crystal & space group & case & functional & average outward displacement of the defect's nearest neighbors [Å] & maximum host-atom displacement Δr$_{max}$ [Å] \\
\hline
thortveitite-type indium pyrosilicate & - & neutral vacancy on the O sublattice (site 2 of 3), supercell of 33 atoms & PBE & -0.339 & 0.340 \\
YCu & Pm-3m & neutral Cu vacancy, 32-atom cell & r2SCAN & -0.006 & 0.021 \\